DFT results

Crystal; Space group; System; Theory; Complex binding energy for (Si_Hf–Zr_Hf)[+1] from Si_Hf[+1] + Zr_Hf[0] (isolated defects minus complex) [eV]; Complex binding energy for (Si_Hf–Zr_Hf)[0] from Si_Hf[0] + Zr_Hf[0] (isolated defects minus complex) [eV]; Complex binding energy for (Si_Hf–Zr_Hf)[-1] from Si_Hf[-1] + Zr_Hf[0] (isolated defects minus complex) [eV]
monoclinic HfO2; P2_1/c; Zr_Hf-Si_Hf; HSE; 0.03; 0.02; 0.01